Computed values

Crystal; Space group; Theory; Result
Ti2In2O; P-3m1; r2SCAN+rVV10; formation energy -1.08 eV per atom
Mn5B2As; I4/mcm; r2SCAN; "largest atomic moment 2.60 μB; magnetisation 1.52 T; size of the spin polarisation at Fermi level 30 %; lead of parallel spins over the best other order 15.4 meV per magnetic atom"
Lu2Mg2Si2Te; R-3m, No. 166; r2SCAN+rVV10; bulk modulus 65 GPa
Zn3TeO6; R-3; r2SCAN; "density 6.22 g/cm³; energy above competing phases 30 meV/atom; cohesive energy 3.82 eV/atom"
Cr2B; I4/mcm; r2SCAN; magnetic moment 0.00 μB per atom
TlCu3Ni3Ga(P2O7)4; P1, No. 1; r2SCAN+U; formation energy -2.02 eV per atom
Sr24TcSi7O8; Pm, No. 6; r2SCAN+rVV10; formation energy -1.41 eV per atom
Sc5GeS5; C2/m, No. 12; r2SCAN; magnetic moment 0.00 μB per atom